First-principles data

strained cells' levels (r2SCAN, without spin-orbit coupling) run on low-pressure Mg₃BN₃ finished: valence-band deformation potential = 2.0 eV